Computed values

Within PBEsol on HSE06 geometries, a vacancy–F defect pair (V_{Ge}–F_{i}) in zinc-blende SiGe (an ordered alloy, charge -2, spin 1/2, about Cs symmetry, nucleus: Si with 1 F at 1.62 Å and 3 Si at 2.33 to 2.34 Å, part of the defect, 4.12 Å from the atom with the most spin) is found to have a net spin on the atom (in its Voronoi cell) of 0.003 electrons. Within PBEsol on HSE06 geometries, a Ge–O defect pair (Ge_{Si}–O_{i}) in α-quartz silica (charge +1, spin 1/2, about C1 symmetry, nucleus: Si with 4 O at 1.57 to 1.76 Å, 2.47 Å from the atom with the most spin) is found to have a net spin on the atom (in its Voronoi cell) of -0.001 electrons. Within DFT-HSE06, interstitial C in 3C-SiC (space group F-43m) (3C polytype, charge +1, spin 1/2, about D2 symmetry, nucleus: Si with 4 C at 1.86 to 1.89 Å, 4.4 Å from the atom with the most spin, mean of 4 alike) is found to have a net spin on the atom (in its Voronoi cell) of 0.010 electrons, a net s spin on the atom (in its PAW sphere) of 0.002 electrons, a net p spin on the atom (in its PAW sphere) of 0.004 electrons and a net d spin on the atom (in its PAW sphere) of 0.001 electrons. A C–C defect pair (C_{i}–C_{i}) in c-silicon (charge -1, spin 1/2, about Cs symmetry, nucleus: Si with 1 C at 1.79 Å and 3 Si at 2.33 to 2.38 Å, 1.79 Å from the atom with the most spin) was studied in r2SCAN on HSE06 geometries, where its net spin on the atom (in its Voronoi cell) equals 0.009 electrons. An In monovacancy in zinc-blende indium phosphide (charge -1, spin 1, about C2v symmetry, nucleus: In with 4 P at 2.55 to 2.57 Å, 2.56 Å from the atom with the most spin, mean of 6 alike) was studied in r2SCAN on HSE06 geometries (remark: a lower, rearranged state exists; the ground state is unsure), where its net spin on the atom (in its Voronoi cell) equals 0.003 electrons. Interstitial H in HfZrO4 (space group Pc) (polar orthorhombic phase, Hf and Zr in alternate (001) planes, charge 0, spin 1/2, about C1 symmetry, nucleus: Hf with 7 O at 2.04 to 2.31 Å and 1 H at 2.41 Å, 3.37 Å from the atom with the most spin) was studied in r2SCAN on HSE06 geometries (remark: this charge is never the stable one), where its net spin on the atom (in its Voronoi cell) equals 0.039 electrons. A vacancy of N in beta-Si3N4 (space group P63/m) (charge 0, spin 1/2, on the N site with 3 Si at a mean 1.73 Å, about Cs symmetry, nucleus: Si with 3 N at 1.75 to 1.77 Å, 2.99 Å from the atom with the most spin) was studied in DFT-HSE06, where its net spin on the atom (in its Voronoi cell) equals 0.102 electrons, its net s spin on the atom (in its PAW sphere) equals 0.008 electrons, its net p spin on the atom (in its PAW sphere) equals 0.019 electrons and its net d spin on the atom (in its PAW sphere) equals 0.012 electrons. Within DD-PBE0 on HSE06 geometries, an As monovacancy in zinc-blende gallium arsenide (space group F-43m, cubic) (charge 0, spin 1/2, about Cs symmetry, nucleus: Ga with 4 As at 2.45 to 2.46 Å, 4.13 Å from the atom with the most spin) (remark: this charge is never the stable one) is found to have a net spin on the atom (in its Voronoi cell) of 0.023 electrons. Within PBEsol on HSE06 geometries, a vacancy of Ge next to a vacancy of Ge in diamond-cubic Ge (space group Fd-3m) (at the measured lattice, charge -2, spin 1, about C2h symmetry, nucleus: Ge with 3 Ge at 2.48 to 2.52 Å, with the most spin, mean of 4 alike) (remark: the ground state is unsure; probably depends on the cell's size) is found to have a net spin on the atom (in its Voronoi cell) of 0.099 electrons. Within r2SCAN on HSE06 geometries, B on C's site next to a vacancy of C in C (space group Fd-3m) (charge 0, spin 1/2, about Cs symmetry, nucleus: C with 4 C at 1.51 to 1.56 Å, 1.51 Å from the atom with the most spin, mean of 2 alike) (remark: may be spin-contaminated) is found to have a net spin on the atom (in its Voronoi cell) of -0.004 electrons. Interstitial O in monoclinic HfO2 (space group P21/c) (charge +1, spin 1/2, about C1 symmetry, nucleus: Hf with 8 O at 2.08 to 2.28 Å, 2.17 Å from the atom with the most spin) was studied in r2SCAN on HSE06 geometries, where its net spin on the atom (in its Voronoi cell) equals -0.012 electrons. Within r2SCAN on HSE06 geometries, F on O's site next to a vacancy of N in Si2N2O (space group Cmc21) (charge +1, spin 1/2, about C1 symmetry, nucleus: Si with 2 N at 1.72 to 1.73 Å, 2.65 Å from the atom with the most spin) (remark: this charge is never the stable one) is found to have a net spin on the atom (in its Voronoi cell) of 0.189 electrons. Within DD-PBE0 on HSE06 geometries, a La monovacancy in A-type lanthana (charge 0, spin 1/2, about C1 symmetry, nucleus: La with 8 O at 2.32 to 2.91 Å, 2.84 Å from the atom with the most spin) (remark: a lower, rearranged state exists; the state is in doubt) is found to have a net spin on the atom (in its Voronoi cell) of -0.001 electrons. Within r2SCAN on HSE06 geometries, a Sn-for-Zn substitution in wurtzite zinc oxide (space group P6_3mc, hexagonal) (charge +1, spin 1/2, about C3v symmetry, nucleus: Sn with 4 O at 2.01 to 2.02 Å, part of the defect and with the most spin) (remark: probably depends on the cell's size) is found to have a net spin on the atom (in its Voronoi cell) of 0.131 electrons. Within r2SCAN on HSE06 geometries, an Y monovacancy in C-type yttria (charge +2, spin 3/2, on the Y site with 6 O at a mean 2.28 Å, about C2 symmetry, nucleus: Y with 6 O at 2.20 to 2.40 Å, 2.4 Å from the atom with the most spin, mean of 2 alike) (remark: the state is in doubt; the ground state is unsure) is found to have a net spin on the atom (in its Voronoi cell) of -0.005 electrons. A vacancy of Ga next to a vacancy of P in zinc-blende GaP (space group F-43m) (charge +2, spin 1, about Cs symmetry, nucleus: P with 3 Ga at 2.35 to 2.36 Å, 3.67 Å from the atom with the most spin, mean of 2 alike) was studied in PBEsol on HSE06 geometries, where its net spin on the atom (in its Voronoi cell) equals 0.331 electrons. An O–F defect pair (O_{N}–F_{i}) in wurtzite gallium nitride (space group P6_3mc, hexagonal) (charge +1, spin 1/2, about C1 symmetry, nucleus: Ga with 4 N at 1.95 to 1.96 Å, 2.7 Å from the atom with the most spin) was studied in r2SCAN on HSE06 geometries (remark: this charge is never the stable one), where its net spin on the atom (in its Voronoi cell) equals -0.002 electrons. Within PBEsol on HSE06 geometries, a F–vacancy defect pair (F_{O}–V_{Ge}) in tetragonal germania (charge -2, spin 1/2, about Cs symmetry, nucleus: F with 2 Ge at 1.90 to 1.91 Å, part of the defect, 3.97 Å from the atom with the most spin) is found to have a net spin on the atom (in its Voronoi cell) of 0.000 electrons. Cu on Ti's site in anatase TiO2 (space group I41/amd) (charge -2, spin 1/2, about C2v symmetry, nucleus: Ti with 6 O at 1.86 to 2.01 Å, 3.71 Å from the atom with the most spin, mean of 2 alike) was studied in PBEsol on HSE06 geometries, where its net spin on the atom (in its Voronoi cell) equals 0.019 electrons.